Computed values

Task: estimate the r²SCAN result for Mg2PdZn (Immm).
Answer: electronic density of states near the Fermi level (within about 0.4 eV) 0.287 states/eV per atom

Task: estimate the HSE result for HfZrNb2V4Ge4 (I4mm).
Answer: electronic density of states near the Fermi level (within about 0.4 eV) 0.341 states/eV per atom

Q: What does r²SCAN give for BaSr3Ga4Si4 (P-6m2)?
A: The electronic density of states near the Fermi level (within about 0.4 eV) is 0.357 states/eV per atom, the max. Γ phonon freq. (computed cell) is 364.4 1/cm and the mixing enthalpy with respect to P-6m2 SrGaSi and P-6m2 BaGaSi is 7.958 meV atom⁻¹.

Q: What does rev-vdW-DF2 give for Te (Fmmm)?
A: The electronic density of states near the Fermi level (within about 0.4 eV) is 0.703 states/eV per atom and the max. Γ phonon freq. (computed cell) is 132.5 1/cm.

Q: What does r²SCAN give for half-Heusler MgCuSn?
A: The electronic density of states near the Fermi level (within about 0.4 eV) is 0.345 states/eV per atom.

Q: What does SCAN+rVV10 give for PrCu2B2 (Fmmm)?
A: The electronic density of states near the Fermi level (within about 0.4 eV) is 0.689 states/eV per atom, the DOS spin polarization near E_F is 53.11 % and the maximum spin magnetic moment on a single atom is 1.796 Bohr magnetons.

Q: What does MN15-L give for LaCr2Ge2C (P4/mmm)?
A: The electronic density of states near the Fermi level (within about 0.4 eV) is 0.502 states/eV per atom, the DOS spin polarization near E_F is 64.61 % and the maximum spin magnetic moment on a single atom is 2.783 Bohr magnetons.

Q: What does r²SCAN give for EuGe2-type CaSi2 (P-3m1)?
A: The electronic density of states near the Fermi level (within about 0.4 eV) is 0.162 states/eV per atom, the polycrystalline shear modulus in the Voigt-Reuss-Hill approximation is 39.66 GPa, the Young's modulus E in the Hill approximation is 98.96 GPa, the elastic modulus C11 is 151.2 GPa, the elastic modulus C12 is 55.71 GPa and the elastic modulus C13 is 34.12 GPa.

Task: estimate the r²SCAN result for NbMoCr2C2 (P4mm).
Answer: electronic density of states near the Fermi level (within about 0.4 eV) 0.633 states/eV per atom

Q: What does vdW-DF give for Ti2SnPtSe8 (P2/m)?
A: The electronic density of states near the Fermi level (within about 0.4 eV) is 0.389 states/eV per atom.

Q: What does r²SCAN give for ordered Ta2.5Nb0.5Si2 (P4/m)?
A: The electronic density of states near the Fermi level (within about 0.4 eV) is 0.497 states/eV per atom, the max. Γ phonon freq. (computed cell) is 479.2 1/cm and the mixing enthalpy with respect to P4/mbm Nb3Si2 and P4/mbm Ta3Si2 is 8.008 meV atom⁻¹.

Q: What does HSE give for TiNi4 (I4/m)?
A: The electronic density of states near the Fermi level (within about 0.4 eV) is 0.703 states/eV per atom.

Task: estimate the r²SCAN result for Sc8LiMg3 (Cm).
Answer: electronic density of states near the Fermi level (within about 0.4 eV) 1.235 states/eV per atom, max. Γ phonon freq. (computed cell) 316.3 1/cm and mixing enthalpy with respect to Cmcm Sc2Mg and Cmcm Sc2Li 5.454 meV atom⁻¹

Task: estimate the LDA result for HfIrCuAl (Imm2).
Answer: electronic density of states near the Fermi level (within about 0.4 eV) 0.564 states/eV per atom

Task: estimate the BEEF-vdW result for TaNb3Au (Cmmm).
Answer: electronic density of states near the Fermi level (within about 0.4 eV) 1.013 states/eV per atom and mixing enthalpy with respect to Fmmm Ta4Au and Fmmm Nb4Au -11.00 meV atom⁻¹

Task: estimate the optB88-vdW result for Si6GeCSn4 (C2) ((001)-plane biaxial strain: -1.2%).
Answer: electronic density of states near the Fermi level (within about 0.4 eV) 0.135 states/eV per atom

Q: What does SOGGA give for ZrCu2Ni2Ga (Imm2)?
A: The electronic density of states near the Fermi level (within about 0.4 eV) is 0.581 states/eV per atom.

Task: estimate the HISS result for TaSi5Mo2Ru4 (I4/mmm).
Answer: electronic density of states near the Fermi level (within about 0.4 eV) 0.346 states/eV per atom

Task: estimate the PBEsol+SOC result for Pt2AgAu5 (I4/mmm).
Answer: electronic density of states near the Fermi level (within about 0.4 eV) 0.480 states/eV per atom

Task: estimate the HSE result for La2InGa3Al4 (Amm2).
Answer: electronic density of states near the Fermi level (within about 0.4 eV) 0.395 states/eV per atom, max. Γ phonon freq. (computed cell) 289.1 1/cm and mixing enthalpy with respect to I4/mmm LaGa2Al2 and I4/mmm LaIn2Al2 6.798 meV atom⁻¹

Q: What does HSE give for LaW2Ge2C (P4/mmm)?
A: The electronic density of states near the Fermi level (within about 0.4 eV) is 0.301 states/eV per atom and the max. Γ phonon freq. (computed cell) is 752.7 1/cm.

Q: What does mTASK give for Nb2TiSnS8 (P-1) (under uniaxial strain of +1.5% in the [001] direction)?
A: The electronic density of states near the Fermi level (within about 0.4 eV) is 0.382 states/eV per atom.

Task: estimate the optB86b-vdW result for Hf3Zr3As3P2N (Cm).
Answer: electronic density of states near the Fermi level (within about 0.4 eV) 0.195 states/eV per atom

Q: What does GGA-PBEsol give for Ru2As3Bi (Pm)?
A: The electronic density of states near the Fermi level (within about 0.4 eV) is 0.224 states/eV per atom and the max. Γ phonon freq. (computed cell) is 309.4 1/cm.